Computed values

| crystal | space group | system | functional | calculated VBM–CBM gap [eV] |
|---|---|---|---|---|
| BaSrCd4As4 | P-3m1 | at 0.5 GPa | PBE0@PBE | 1.44 |